compound & space group & case & method & electronic DOS in a window of about ±0.2 eV centered on the Fermi energy [states/eV per atom] & spin polarisation of the electronic states near the Fermi level [%] & maximum local spin moment [μB] \\
\hline
Co6Pd & I4/mmm & (100) surface, 6.3 Å film & vdW-DF & 1.183 & -74.00 & 1.903 \\